Relaxed structures from a DFT study of Si2Cl6 adsorbed on a free monolayer of WSe2

They can include metastable forms and reference structures, such as a clean host or a free molecule. Learned potentials proposed many of the starting structures, and made any amorphous part.

A slab (Cl6Se32Si2W16), relaxed in r2SCAN+rVV10 with the first atom held:
56
Lattice="13.1999 0 0 -6.5999 11.4314 0 0 0 24" pbc="T T F"
Se 1.65 0.953 5
Se 4.952 0.953 5.001
Se 8.252 0.953 5.003
Se 11.551 0.953 5.003
Se 0.001 3.813 5.002
Se 3.301 3.813 5.001
Se 6.602 3.812 5
Se 9.902 3.811 5.002
Se -1.648 6.67 5.004
Se 1.651 6.67 5.005
Se 4.951 6.671 5.003
Se 8.252 6.671 5.002
Se -3.298 9.527 5.003
Se 0.002 9.527 5.005
Se 3.301 9.527 5.005
Se 6.601 9.527 5.003
W 0.001 1.907 6.666
W 3.3 1.906 6.663
W 6.602 1.907 6.665
W 9.902 1.907 6.668
W -1.649 4.765 6.667
W 1.652 4.764 6.667
W 4.952 4.764 6.665
W 8.252 4.765 6.665
W -3.298 7.622 6.668
W 0.002 7.622 6.67
W 3.301 7.622 6.669
W 6.602 7.623 6.668
W -4.949 10.48 6.666
W -1.649 10.48 6.667
W 1.651 10.48 6.669
W 4.952 10.48 6.669
Se 1.65 0.954 8.328
Se 4.951 0.957 8.328
Se 8.251 0.955 8.332
Se 11.552 0.955 8.333
Se 0.001 3.812 8.331
Se 3.304 3.81 8.328
Se 6.603 3.813 8.329
Se 9.9 3.812 8.332
Se -1.649 6.669 8.333
Se 1.652 6.668 8.335
Se 4.952 6.669 8.332
Se 8.251 6.669 8.332
Se -3.299 9.527 8.332
Se 0 9.529 8.335
Se 3.301 9.527 8.334
Se 6.603 9.528 8.333
Cl 6.591 1.897 11.649
Cl 4.939 4.779 11.638
Cl 3.333 0.03 11.664
Cl 1.678 2.909 11.664
Si 3.117 1.821 12.608
Si 5.162 2.996 12.594
Cl 2.54 1.489 14.529
Cl 5.754 3.344 14.508

A slab (Cl6Se32Si2W16), relaxed in r2SCAN+rVV10 with the first atom held:
56
Lattice="13.1999 0 0 -6.5999 11.4314 0 0 0 24" pbc="T T F"
Se 1.65 0.953 5
Se 4.948 0.954 5.002
Se 8.246 0.953 5
Se 11.548 0.952 4.997
Se -0.001 3.81 4.996
Se 3.299 3.811 5.002
Se 6.597 3.811 5.002
Se 9.896 3.81 4.997
Se -1.652 6.671 4.996
Se 1.648 6.669 5
Se 4.948 6.667 5.002
Se 8.247 6.669 5
Se -3.302 9.527 5
Se -0.003 9.527 5
Se 3.298 9.526 5
Se 6.598 9.526 5
W -0.003 1.904 6.662
W 3.298 1.906 6.667
W 6.598 1.906 6.667
W 9.899 1.904 6.662
W -1.652 4.765 6.658
W 1.648 4.764 6.664
W 4.948 4.763 6.668
W 8.248 4.764 6.665
W -3.302 7.621 6.663
W -0.003 7.621 6.664
W 3.298 7.622 6.665
W 6.597 7.622 6.665
W -4.952 10.479 6.664
W -1.652 10.479 6.666
W 1.648 10.478 6.664
W 4.948 10.48 6.664
Se 1.647 0.952 8.329
Se 4.948 0.953 8.331
Se 8.249 0.952 8.328
Se 11.548 0.953 8.329
Se -0.006 3.81 8.321
Se 3.295 3.811 8.333
Se 6.6 3.811 8.333
Se 9.902 3.81 8.322
Se -1.653 6.667 8.328
Se 1.648 6.669 8.329
Se 4.948 6.67 8.331
Se 8.248 6.67 8.329
Se -3.303 9.526 8.33
Se -0.002 9.525 8.33
Se 3.298 9.527 8.33
Se 6.597 9.527 8.329
Cl 0.197 2.134 11.671
Cl 9.654 2.088 11.657
Cl 9.594 5.408 11.701
Cl 0.151 5.459 11.676
Si 10.323 3.747 12.627
Si -0.519 3.785 12.623
Cl 9.645 3.7 14.544
Cl 0.168 3.789 14.536

A slab (Cl6Se32Si2W16), relaxed in r2SCAN+rVV10 with the first atom held:
56
Lattice="13.1999 0 0 -6.5999 11.4314 0 0 0 24" pbc="T T F"
Se 1.65 0.953 5
Se 4.949 0.952 5.002
Se 8.248 0.952 5.002
Se 11.549 0.954 4.999
Se -0.001 3.811 5.003
Se 3.299 3.81 5.003
Se 6.6 3.811 5.004
Se 9.898 3.811 5.004
Se -1.651 6.667 5.005
Se 1.648 6.668 5.003
Se 4.949 6.667 5.002
Se 8.249 6.667 5.005
Se -3.3 9.524 5.002
Se -0.001 9.525 5.003
Se 3.297 9.524 4.999
Se 6.6 9.524 4.999
W 0.001 1.905 6.665
W 3.299 1.904 6.666
W 6.599 1.905 6.668
W 9.898 1.905 6.666
W -1.651 4.762 6.669
W 1.65 4.763 6.667
W 4.949 4.762 6.667
W 8.249 4.763 6.67
W -3.302 7.62 6.669
W -0.001 7.62 6.668
W 3.299 7.621 6.666
W 6.599 7.62 6.667
W -4.95 10.48 6.664
W -1.65 10.479 6.667
W 1.649 10.478 6.666
W 4.948 10.478 6.66
Se 11.551 0.949 8.323
Se 1.649 0.952 8.332
Se 4.948 0.952 8.332
Se 8.249 0.952 8.331
Se 0 3.809 8.332
Se 3.299 3.809 8.332
Se 6.598 3.81 8.333
Se 9.9 3.808 8.335
Se -1.651 6.668 8.334
Se 1.65 6.668 8.332
Se 4.948 6.667 8.331
Se 8.247 6.67 8.335
Se -3.3 9.527 8.33
Se 0 9.526 8.332
Se 3.3 9.526 8.33
Se 6.597 9.53 8.324
Cl 10.057 0.259 11.69
Cl -0.27 1.932 11.668
Cl 5.345 8.451 11.692
Cl -4.985 10.129 11.662
Si 11.849 0.498 12.626
Si 6.437 9.894 12.625
Cl 11.518 1.093 14.543
Cl 6.796 9.313 14.54

A slab (Cl6Se32Si2W16), relaxed in r2SCAN+rVV10 with the first atom held:
56
Lattice="13.1999 0 0 -6.5999 11.4314 0 0 0 24" pbc="T T F"
Se 1.65 0.953 5
Se 4.951 0.954 5.002
Se 8.249 0.954 5.001
Se 11.55 0.954 4.999
Se -0.002 3.812 5
Se 3.3 3.811 4.999
Se 6.6 3.811 5.001
Se 9.9 3.813 5.001
Se -1.65 6.669 5.003
Se 1.649 6.671 5
Se 4.95 6.669 5
Se 8.251 6.669 5.002
Se -3.299 9.527 5.002
Se -0.002 9.527 5.001
Se 3.3 9.527 4.999
Se 6.6 9.527 5
W 0 1.907 6.664
W 3.3 1.906 6.665
W 6.599 1.907 6.667
W 9.901 1.907 6.664
W -1.65 4.764 6.667
W 1.649 4.765 6.662
W 4.95 4.764 6.664
W 8.249 4.764 6.666
W -3.3 7.622 6.667
W 0 7.622 6.667
W 3.299 7.622 6.664
W 6.601 7.622 6.664
W -4.95 10.479 6.665
W -1.65 10.481 6.667
W 1.65 10.478 6.664
W 4.95 10.48 6.664
Se 1.649 0.953 8.328
Se 4.949 0.955 8.333
Se 8.253 0.952 8.324
Se 11.55 0.954 8.329
Se 0.001 3.811 8.33
Se 3.298 3.813 8.324
Se 6.598 3.813 8.332
Se 9.899 3.811 8.332
Se -1.65 6.669 8.332
Se 1.651 6.668 8.33
Se 4.95 6.671 8.327
Se 8.249 6.669 8.331
Se -3.3 9.528 8.331
Se 0.001 9.528 8.331
Se 3.3 9.527 8.329
Se 6.6 9.527 8.329
Cl 7.074 1.712 11.607
Cl 2.948 2.11 11.642
Cl 4.589 5.013 11.63
Si 4.128 3.363 12.731
Si 6.093 2.259 13.306
Cl 5.64 0.602 14.394
Cl 7.268 3.505 14.402
Cl 3.144 3.926 14.419
